First-principles data

- W(110) (clean surface), reaction Ta(NtBu)(NMe2)3 → C10H26N4Ta* + H* (by C-H scission; Ta(NtBu)(NMe2)3 = (tert-butylimido)tris(dimethylamido)tantalum) at a full inhibitor layer of aniline (bound by aniline → C6H6N* + ½ H2; 2.7 per nm²), 1.48 nm² supercell: optB88-vdW//r2SCAN+rVV10 (remark: not checked against measurements; a product has no bond to the surface, and might desorb; the inhibitors move aside, over an unknown barrier) final-state energy with products adsorbed, relative to reactants at infinite separation -0.40 eV
- bare TiN(100) surface, inhibitor layer of acetone (bound by acetone → C3H5O* + ½ H2), 1.78 nm² supercell: rev-vdW-DF2//r2SCAN+rVV10 (remark: r2SCAN+rVV10 missed its lab check on layers' densities and losses) reaction energy per additional molecule on increasing the coverage from 0 to 0.6 nm⁻² -1.12 eV
- amorphous HfO$_2$ with 6.7×10¹⁴ OH/cm², tetraisopropoxohafnium adsorbed on a full inhibitor layer of aniline (bound by aniline + OH* → C6H6N* + H2O; 4.2 per nm²), less one molecule per cell,, 1.19 nm² supercell: ωB97M-V//r2SCAN+rVV10 (remark: not checked against measurements; crowded by its periodic images; one patch of a glass that a learned potential made) molecular adsorption energy (negative if bound) -1.27 eV
- bare Cu(111), reaction Si2Cl6 → Si(SiCl3)Cl2* + Cl* at a full inhibitor layer of aniline (bound by aniline → C6H6N* + ½ H2; 5.4 per nm²), 1.48 nm² cell, gas at 10 Pa: transition-state theory on optB88-vdW//r2SCAN+rVV10 (remark: not checked against measurements; a surface atom is drawn up, over an unknown barrier; from a constrained structure, not a true saddle; its electronic state is in doubt; with estimated vibrations) common logarithm of the forward reaction rate coefficient (per second, from the adsorbed state) at 400 °C -8.1
- α-cristobalite SiO2(101) with 4.9 Si-H per nm², reaction Si-H* + RuO4 → Si-(RuO4·H)*, 1.63 nm² cell, gas at 10 Pa: transition-state theory on rev-vdW-DF2//r2SCAN+rVV10 (remark: this method missed its lab check on sticking probabilities; a lower, reacted state exists) lg(r$_{net}$ / s⁻¹) per site, competing pathways excluded, T = 150 °C -1.2, lg(r$_{net}$ / s⁻¹) per site, competing pathways excluded, T = 250 °C -0.8, lg(r$_{net}$ / s⁻¹) per site, competing pathways excluded, T = 350 °C -0.5, lg(r$_{net}$ / s⁻¹) per site, competing pathways excluded, T = 450 °C -0.3
- Ru(0001) (clean surface), reaction Hf(MeCp)2Me(OMe) → C14H19HfO* + H* (by C-H scission; Hf(MeCp)2Me(OMe) = methoxo(methyl)bis(methylcyclopentadienyl)hafnium), 1.01 nm² supercell: r2SCAN+rVV10 (remark: crowded by its periodic images; other bonds change too) QTAIM charge of the reacting C atom at the transition state -0.45 e, QTAIM charge of the reacting H atom at the transition state -0.05 e
- wurtzite CoO(0001) with 5.7 bridging OH per nm² (a model of cobalt's native oxide), reaction Mo(C6H6)2 → C12H11Mo* + H* (by C-H scission), 1.40 nm² cell, gas at 10 Pa: transition-state theory on r2SCAN+rVV10 (remark: this method missed its lab check on sticking probabilities; a lower path may exist; a structure isn't fully relaxed; the product can fall back, so it assumes a further step that takes 1 s; with estimated vibrations) lg(r$_{net}$ / s⁻¹) per site, competing pathways excluded, T = 150 °C -21.7, lg(r$_{net}$ / s⁻¹) per site, competing pathways excluded, T = 250 °C -20.0, lg(r$_{net}$ / s⁻¹) per site, competing pathways excluded, T = 350 °C -18.8, lg(r$_{net}$ / s⁻¹) per site, competing pathways excluded, T = 450 °C -18.0
- Co(0001) (clean surface), reaction C6H9* + H2O → hexyne + OH* at a full inhibitor layer of 3-hexyne (bound by hexyne → C6H9* + ½ H2; 3.4 per nm²), surface cell area 1.47 nm², p = 10 Pa: transition-state theory on r2SCAN+rVV10 (remark: this method missed its lab check on layers' densities and losses) E$_a$ for desorption of the gaseous product (Arrhenius, 250 °C) 1.28 eV, log₁₀ of the Arrhenius prefactor for desorption of the gaseous reaction product, in s⁻¹, at 250 °C 20.6, log10 of the first-order rate constant for desorption of the gaseous product in s⁻¹ at 250 °C 8.3
- amorphous Al$_2$O$_3$ with 7.2×10¹⁴ OH/cm², MoO2Cl2 adsorbed on a full inhibitor layer of trimethoxy(phenyl)silane (bound by SiPh(OMe)3 + H* → SiC8H11O2* + CH4O; 1.8 per nm²), less one molecule per cell,, 1.11 nm² supercell: rev-vdW-DF2//r2SCAN+rVV10 (remark: not checked against measurements; includes a rearrangement of the surface; one patch of a glass that a learned potential made; the slab has a lower form) molecular adsorption energy (negative if bound) -1.10 eV
- β-Si3N4(0001) with 6.0 OH and 6.0 NH per nm², carrying the product of O-H* + Ru(PhEt)(Et-chd) → O-Ru(PhEt)(Et-chd·H)*, H2 adsorbed, 1.50 nm² cell: transition-state theory on HSE06-D3(BJ)//r2SCAN+rVV10 (remark: not checked against measurements; the slab has a lower form) k$_B$ T² d ln k$_{des}$/dT for molecular desorption at 250 °C 0.01 eV, log10(k$_{des}$/s⁻¹) for molecular desorption at 150 °C 12.6, log10(k$_{des}$/s⁻¹) for molecular desorption at 250 °C 12.6, log10(k$_{des}$/s⁻¹) for molecular desorption at 350 °C 12.6, log10(k$_{des}$/s⁻¹) for molecular desorption at 450 °C 12.6
- model ruthenium native oxide, disordered RuO$_2$ on Ru(0001), OH density 3.8 per nm², reaction Ru(chd)(CO)3 → RuC9H8O3* (in which its C bonds to the surface's O; Ru(chd)(CO)3 = tricarbonyl(1,3-cyclohexadiene)ruthenium), 1.57 nm² supercell: r2SCAN+rVV10 (remark: one patch of a glass that a learned potential made) QTAIM charge of the reacting Ru atom at the transition state 0.96 e, QTAIM charge of the reacting C atom at the transition state 1.06 e
- Mo(110)-(2×1)-O (0.5 ML, threefold hollow sites), reaction RuCp2 → C10H9Ru* + H* (by C-H scission, on the surface's metal atoms; RuCp2 = bis(cyclopentadienyl)ruthenium), 1.12 nm² supercell: r2SCAN+rVV10 QTAIM charge of the reacting Mo atom at the transition state 0.61 e, QTAIM charge of the reacting C atom at the transition state -0.43 e, QTAIM charge of the reacting H atom at the transition state -0.09 e
- bare Ru(0001) versus 4H-SiC(0001), with one H on each top Si atom, initial uptake of tricarbonyl(trimethylenemethane)ruthenium with no inhibitor, p$_{precursor}$ = 10 Pa: transition-state theory on optB88-vdW//r2SCAN+rVV10 (no better than guessing on published processes) (remark: r2SCAN+rVV10 missed its lab check on sticking probabilities; first steps on ideal surfaces, not a film's selectivity; this approach missed its lab check on selectivity; uptake on Ru(0001) may be too high) log₁₀ of the Ru(0001)-to-H-terminated SiC uptake rate ratio at 150 °C 19.6, log₁₀ of the Ru(0001)-to-H-terminated SiC uptake rate ratio at 250 °C 16.4, log₁₀ of the Ru(0001)-to-H-terminated SiC uptake rate ratio at 350 °C 14.2